| Formula | Symmetry | System | Method | Share of O p at the top of a free layer's filled states [%] | Share of Cl s at the bottom of a free layer's empty states [%] | Share of Cl p at the bottom of a free layer's empty states [%] | Share of Ga s at the bottom of a free layer's empty states [%] | Share of Ga p at the bottom of a free layer's empty states [%] | Share of O s at the bottom of a free layer's empty states [%] |
|---|---|---|---|---|---|---|---|---|---|
| gallium oxychloride | No. 29 | orbitals: Cl Ga O | r2SCAN+D4 | 4 | 1 | 18 | 56 | 3 | 18 |